gaseous [GaI3]2
functional: PBE0-D3(BJ)
shortest Ga-I distance (centre to ligand): 2.478 Å
longest Ga-I distance (centre to ligand): 2.682 Å
intrinsic atomic orbital charge on the central Ga: 0.17 e
Bader charge on the central Ga: 1.10 e
distance between the two central atoms: 3.548 Å